DFT results

According to r²SCAN+rVV10//rev-vdW-DF2, bond scission in adsorbed SiCl4 yielding SiCl3* + Cl* on the Si/Ti-terminated (131) plane of the C54 polymorph of TiSi2 (Miller indices for a < b < c) (remark: the same calculation in rev-vdW-DF2 missed its lab check) has an intrinsic activation energy of the surface step, from the adsorbed reactant of 0.28 eV and a transition-state energy relative to the gas-phase reactant of -0.54 eV.

At the r²SCAN+rVV10//rev-vdW-DF2 level, MoF4* → MoF3* + F* on the Mo/N-terminated β-Mo2N(001) surface (remark: the same calculation in rev-vdW-DF2 missed its lab check; may include the slab's own magnetism) shows an intrinsic activation energy of the surface step, from the adsorbed reactant of 1.11 eV.

At the r²SCAN+rVV10//rev-vdW-DF2 level, *CH2CH → *C2H2 + *H over Ir(211) (remark: the same calculation in rev-vdW-DF2 missed its lab check) shows an intrinsic activation energy of the surface step, from the adsorbed reactant of 0.51 eV.

According to r²SCAN+rVV10//rev-vdW-DF2, the reaction Al(CH3CH(CH2)CH3)2(CH3)* → Al(CH3CH(CH2)CH3)2* + CH3* on Al-terminated γ-TiAl(110) (remark: the same calculation in rev-vdW-DF2 missed its lab check; the slab's lower magnetic state isn't used) has an intrinsic activation energy of the surface step, from the adsorbed reactant of 0.01 eV and a transition-state energy relative to the gas-phase reactant of -1.37 eV.

According to RPBE//rev-vdW-DF2, the reaction AlH(Me-amd)* → AlH* + Me-amd* on Al-terminated θ-CuAl2(001) (Me-amd: N,N'-dimethylacetamidinate) has an intrinsic activation energy of the surface step, from the adsorbed reactant of 0.26 eV.

According to RPBE//rev-vdW-DF2, the reaction CH3CH(CH3)CH3* → CH3C(CH3)CH3* + H* on N/Ti-terminated TiN(100) (remark: the reactant is unbound in this method, so this means little) has an intrinsic activation energy of the surface step, from the adsorbed reactant of 2.02 eV.

According to rev-vdW-DF2, the reaction Ru(C2H5)Cp(CO)* → Ru(C2H5)(CO)* + (Cp)* on Ru(10-15) (remark: this method missed its lab check; the barrier may be too low, as DFT didn't follow the whole path; the barrier may be far too high, as the path may not begin at the reactant's lowest pose) has an intrinsic activation energy of the surface step, from the adsorbed reactant of 0.46 eV.

At the r²SCAN+rVV10//rev-vdW-DF2 level, the decomposition of MoBr4* into MoBr3* and Br* over the Mo/Si-terminated (110) facet of MoSi2 in its tetragonal phase (remark: the same calculation in rev-vdW-DF2 missed its lab check; the top lies below the separated reactants or products) shows an intrinsic activation energy of the surface step, from the adsorbed reactant of 0.45 eV and a transition-state energy relative to the gas-phase reactant of -5.03 eV.

At the optB88-vdW//rev-vdW-DF2 level, the elementary step CHNH2* + * → NH2* + CH* on tetragonal WSi2(112) with Si termination (remark: the same calculation in rev-vdW-DF2 missed its lab check; the surface itself rearranges) shows an intrinsic activation energy of the surface step, from the adsorbed reactant of 0.58 eV.

At the RPBE//rev-vdW-DF2 level, the loss of one H atom from adsorbed COOH to the Al/Co-terminated CoAl(110) surface, leaving CO2* and H* shows an intrinsic activation energy of the surface step, from the adsorbed reactant of 1.03 eV.

At the r²SCAN+rVV10//rev-vdW-DF2 level, the elementary step SiH3N(CH3)2* + * → N(CH3)2* + SiH3* on W(110) (remark: the same calculation in rev-vdW-DF2 missed its lab check; it probably has a faster way to split) shows an intrinsic activation energy of the surface step, from the adsorbed reactant of 0.51 eV and a transition-state energy relative to the gas-phase reactant of -3.26 eV.

At the rev-vdW-DF2 level, the loss of one H atom from adsorbed CH3N(CH2)CHCHNCH3 to the Co/Si-terminated CoSi(100) surface, leaving CH3N(CH)CHCHNCH3* and H* (remark: this method missed its lab check) shows an intrinsic activation energy of the surface step, from the adsorbed reactant of 0.60 eV.

At the RPBE//rev-vdW-DF2 level, the reaction Ta((CH3)3CN)(N(CH3)2)(NH)* → Ta((CH3)3CN)(N(CH3)2)* + NH* on N-terminated ε-TaN(10-11) shows an intrinsic activation energy of the surface step, from the adsorbed reactant of 1.24 eV.

According to RPBE//rev-vdW-DF2, *CH3CH2I → *C2H5 + *I over Ni(111) (remark: only an estimate, as no saddle converged) has an intrinsic activation energy of the surface step, from the adsorbed reactant of 0.75 eV and a transition-state energy relative to the gas-phase reactant of 0.60 eV.

At the rev-vdW-DF2 level, O2(ads) → 2 O(ads) on Rh(111) covered with 3.0 CH2CHCH2 nm⁻² (cell cross-section 1.01 nm^2) (remark: this method missed its lab check on clean surfaces' barriers) shows an intrinsic activation energy of the surface step, from the adsorbed reactant of 0.05 eV and an activation energy of the reverse reaction from the separately adsorbed products of 2.63 eV.

According to r²SCAN+rVV10//rev-vdW-DF2, the elementary step CCCH(O)O* + * → HCOO* + C2* on Mo(321) (remark: the same calculation in rev-vdW-DF2 missed its lab check) has an intrinsic activation energy of the surface step, from the adsorbed reactant of 0.36 eV.